Formula, Space group, System, Functional, Remark, Result, measured
C₇H₁₂Cl₆N₆O₆, "C2, No. 5", -, r2SCAN+D3(BJ), -, longest distance from C to its first shell of neighbours 1.789 Å, -
Ba2PdIn7, P-4m2, -, PET-OMAD-S (machine-learned potential), -, volume 28 Å³/atom, -
Mn₂FeNi₃, "P4/mmm, No. 123", -, hybrid DFT (HSE06), -, net magnetic moment 2.1 μB/atom, -
Ti2SnHfS8, P3m1, -, DFT-LDA, doubtful: the gap is so narrow that the bands may be inverted, mean electron effective mass 0.79 m_e, -
SrIr2Si2, I4/mmm, +3% uniaxial strain along [100], PET-OMAD-S (machine-learned potential), -, volume 18 Å³/atom, -
carborundum, "P3m1, No. 156", +0.75% shear strain between [11-20] and [0001], DFT-LDA, -, hole mass (harmonic mean over directions) 0.590 m_e; energy relative to the unstrained cell 0.296 meV/atom; shear stress 1.236 GPa, "unstrained SiC (4H, P63mc): hole mass 1 m_e (density-of-states)"
Fe4PtPd3, P4/mmm, -, EAM (force field), -, bulk modulus 182 GPa, -
BeAg₂VSe₄, "I4̄, No. 82", -, MACE-MPA-0 (machine-learned potential), -, shear modulus (Hill average) 15.24 GPa; Young's modulus (Hill average) 41.38 GPa; elastic constant C11 66.78 GPa; elastic constant C12 46.21 GPa; elastic constant C13 39.93 GPa; elastic constant C33 55.92 GPa, -
HgCd₂S₂Se, "P3m1, No. 156", -, DFT (PBEsol), -, volume 26 Å³/atom, -
NaRhBr₆, "R3̄, No. 148", -, DFT (r2SCAN), doubtful, lattice constant c 16.98 Å, -
Si9C7, P3m1, -, r2SCAN+rVV10, -, density of states within about 0.4 eV of the Fermi level 0.181 states/eV per atom, -
HfVPt₂Se₈, "P2/m, No. 10", spins ferromagnetic, DFT-LDA, -, density of states within about 0.4 eV of the Fermi level 0.442 states/eV per atom; spin polarisation near the Fermi level 42.07 %; largest spin moment on one atom 1.212 μB, -